- Ga2AlN3 (space group P3m1), +2.4% biaxial strain in the (10-10) plane: PET-OMAD-S (machine-learned potential) volume 11 Å³ per atom
- AlInNSb (space group R3m, no. 160), at p = 4 GPa: PBEsol (remark: doubtful) mean Fermi velocity 5.185 10⁵ m/s
- SnPbO2 (space group P4mm, no. 99), under biaxial strain of +3.6% in the (001) plane: LDA lowest optical phonon at the zone centre (negative if imaginary) 99.46 cm⁻¹
- SiCO4 (space group Cmmm, no. 65): HSE06@PBE theoretical smallest direct gap 4.553 eV